{"compound": "Mg₂Cd₄TeSSe₄", "space_group": "C2/m", "method": "PBEsol", "remark": "doubtful: differences from other cells or methods may come from unequal k-meshes, smearings or other settings", "frequency of the highest optical mode at Γ in the computed cell [1/cm]": 240.9}
{"compound": "KRbBr₂F₂", "space_group": "I4mm", "method": "r²SCAN+D4", "frequency of the highest optical mode at Γ in the computed cell [1/cm]": 298.7}
{"compound": "Ge₂AsP", "space_group": "I4₁md", "method": "SevenNet-0 (machine-learned potential)", "frequency of the highest optical mode at Γ in the computed cell [1/cm]": 301.7, "E_mix (ref. GeP and GeAs, both I4mm) [meV per atom]": 6.270}
{"compound": "Ag3ScCl6", "space_group": "R-3", "method": "r2SCAN", "frequency of the highest optical mode at Γ in the computed cell [1/cm]": 287.1}
{"compound": "MnZn₂CoSe₄", "space_group": "P4̄2m", "method": "r2SCAN", "remark": "doubtful: the cells may be in different spin or electronic states, so their differences needn't come from the stated change", "frequency of the highest optical mode at Γ in the computed cell [1/cm]": 254.9, "max. atomic spin moment ms [μB]": 4.290, "E_mix (ref. MnCo₃Se₄ and MnZn₃Se₄, both P4̄3m) [meV per atom]": 39.13}
{"compound": "Sb2OSe2", "space_group": "Cmc21", "method": "SevenNet-l3i5 (machine-learned potential)", "frequency of the highest optical mode at Γ in the computed cell [1/cm]": 558.8}
{"compound": "TaVO₅", "space_group": "P1̄", "method": "r2SCAN", "frequency of the highest optical mode at Γ in the computed cell [1/cm]": 958.1, "E_mix (ref. Ta₂O₅ and V₂O₅, both C2/c) [meV per atom]": 22.38}
{"compound": "L12 CrPd₃", "system": "-1% strain applied along the [001] axis", "method": "PET-OMat-S (machine-learned potential)", "frequency of the highest optical mode at Γ in the computed cell [1/cm]": 246.7, "strain energy Es [meV per atom]": 0.568, "uniaxial normal stress (compression negative) [GPa]": -1.190}
{"compound": "KICl", "space_group": "P1", "method": "PBEsol", "frequency of the highest optical mode at Γ in the computed cell [1/cm]": 274.9, "E_mix (ref. KCl₂ and KI₂, both C2/m) [meV per atom]": -20.71}
{"compound": "BaSrCdSb₂", "space_group": "Cm", "method": "B3LYP+SOC", "frequency of the highest optical mode at Γ in the computed cell [1/cm]": 131.7, "E_mix (ref. Ba₂CdSb₂ and Sr₂CdSb₂, both Cmc21) [meV per atom]": 4.966}
{"compound": "hexagonal Gd2O3", "space_group": "P-3m1", "method": "PBEsol", "frequency of the highest optical mode at Γ in the computed cell [1/cm]": 572.9, "max. atomic spin moment ms [μB]": 6.839}
{"compound": "Au₃TlTiS₄", "space_group": "P4̄3m", "method": "PBEsol", "frequency of the highest optical mode at Γ in the computed cell [1/cm]": 395.0, "Poisson's ratio (Hill)": 0.407, "isotropic aggregate VP [km/s]": 3.065, "S-wave velocity of the polycrystalline material [km/s]": 1.216, "ΘD (elastic) [K]": 142.4}